DFT results

vdW-DF-cx predicts that the (001) face of Ni3Al4 (C2/m, no. 12) (9.1 Å thick film) (remark: doubtful) has an average DOS within approximately ±0.2 eV of the Fermi level of 0.527 states/eV per atom.

DFT-r2SCAN predicts that O substituting for N in TaNbCN (P3m1) (under -0.5% of biaxial strain in the (0001) plane, 11.1% O) has an average DOS within approximately ±0.4 eV of the Fermi level of 0.369 states/eV per atom.

AM05 predicts that a mercury dopant on a sodium site in nitratine (sodium nitrate) (on 1 of 8 sublattice sites) (remark: doubtful: it includes the strain energy of another functional's geometry) has a substitution energy E_sub of 4.19 eV.

PET-MAD-S 1.6 (machine-learned potential) gives the (010) surface of In2AlPAs2 (Cm) (8.2 Å film) a surface energy of 0.69 J/m^2.

DFT-PBE gives the (010) face of TaVO5 (P21/m, no. 11) (3.7 Å thick film) an EA of 5.03 eV.

DFT-PBEsol predicts that the (11-20) face of Pb3Cd2SeTe4 (R-3m, no. 166) (6.6 Å thick film) has an EA of 4.39 eV.

SevenNet-l3i5 (machine-learned potential) predicts that the (111) face of stannous fluoride (Fm-3m, no. 225) (6.7 Å thick film) has a surface energy of -0.01 J/m^2.

DFT-PBEsol gives the (11-20) surface of TaNbP2 (P-6m2) (4.9 Å film) a mean nearest-neighbor separation of 2.485 Å, a film thickness t from the outermost nuclear positions of 3.634 Å and a separation of the closest pair of atoms of 2.468 Å.